Crystal  Space group  System  Method  Result
V₆RhPt  Pm-3  -  MS0  density of states within about 0.4 eV of the Fermi energy 0.971 states/eV per atom
(100) Al₅P₂As₃ surface  C2  film 17.7 angstroms in thickness  PBEsol  conduction band minimum below the vacuum level 4.38 eV
(110) Y₄RuNi₃ surface  P4/mmm  film 11.8 angstroms in thickness  PBEsol  workfunction 3.39 eV
CaMgP  I4/mmm  -  r²SCAN+D4  theoretical energy band gap 0.00 eV